Calculated properties

marcasite-type cobalt diantimonide (DFT-r2SCAN optimised structure, c_0 < a_0 < b_0) was studied in LAK, where its Fermi velocity averaged over the Fermi surface equals 5.47 ×10⁵ m/s.
La2CCl [R-3m, rhombohedral] (r²SCAN geometry) was studied in r²SCAN + spin-orbit coupling, where its Fermi velocity averaged over the Fermi surface equals 5.38 ×10⁵ m/s.
Within LAK, HgTl [Pm-3m, cubic] (r²SCAN geometry) is found to have a Fermi velocity averaged over the Fermi surface of 12.2 ×10⁵ m/s.
Within hybrid DFT (HSE06), Li2BaSi [Pmmn, orthorhombic] (at the r2SCAN equilibrium geometry, lattice constants ordered a < c < b) (remark: its Fermi surface is small, so slight doping could change this greatly) is found to have a Fermi velocity averaged over the Fermi surface of 2.50 ×10⁵ m/s.
YNiIn [P-62m] (r2SCAN structure) was studied in DFT (r2SCAN), where its Fermi velocity averaged over the Fermi surface equals 4.15 ×10⁵ m/s.
La5Ni2Al3 [Cmcm, orthorhombic] (structure optimized with r2SCAN, axes chosen so that a > c > b) was studied in LAK, where its Fermi velocity averaged over the Fermi surface equals 2.18 ×10⁵ m/s.
YAgSb2 [P4/nmm, tetragonal] (r²SCAN geometry) was studied in LAK, where its Fermi velocity averaged over the Fermi surface equals 10.2 ×10⁵ m/s.
Li2Ta3N5 [C2/m, monoclinic] (structure optimized with r2SCAN, axes chosen so that a > c > b) was studied in DFT (r2SCAN), where its Fermi velocity averaged over the Fermi surface equals 6.38 ×10⁵ m/s.
BaRu2Ge2 [Fddd, orthorhombic] (r2SCAN-relaxed structure, a < b < c) was studied in DFT-PBEsol, where its Fermi velocity averaged over the Fermi surface equals 3.15 ×10⁵ m/s.
Within hybrid DFT (HSE06), YNiAl4 [Cmcm, orthorhombic] (at the r2SCAN equilibrium geometry, lattice constants ordered a < c < b) is found to have a Fermi velocity averaged over the Fermi surface of 7.40 ×10⁵ m/s.
Within r²SCAN + spin-orbit coupling, Zr2Ga3 [Fdd2, orthorhombic] (DFT-r2SCAN optimised structure, c_0 < a_0 < b_0) is found to have a Fermi velocity averaged over the Fermi surface of 4.35 ×10⁵ m/s.
Nb2B3 [Cmcm, orthorhombic] (DFT-r2SCAN optimised structure, c_0 < a_0 < b_0) was studied in hybrid DFT (HSE06), where its Fermi velocity averaged over the Fermi surface equals 7.86 ×10⁵ m/s.